Calculations on H at an interstitial site in amorphous In-Si oxide (In:Si = 14:1 at. ratio) (electron chemical potential at the CBM, 18 sampled sites that can bind excess electrons) with HISS (remark: a learned potential made the glass; not checked against measurements) yield a fraction of sites where charge state +1 has the lowest formation energy of 100 %.